Simulation summary

| Formula | System | Method | Remark | Initial-state Ga 1s binding-energy shift (relative to its element's mean in the defect-free film) [eV] | Initial-state Ga 1s binding-energy shift (relative to the same atom without the defect) [eV] |
|---|---|---|---|---|---|
| InGaZnO4 in the amorphous phase | Ga atom (bonded to 4 O; 3.92 Å from the defect) at an O vacancy holding two H (charge 0; as two H on metals; the missing O was bonded to 3 In and 1 Zn; nearest metals In at 2.1 Å, In at 2.3 Å, Zn at 2.3 Å, In at 2.4 Å and Zn at 2.9 Å) | r²SCAN | not checked against measurements; a learned potential made the glass; includes a lasting rearrangement of the glass; with the core hole its sign may differ | 0.00 | 0.02 |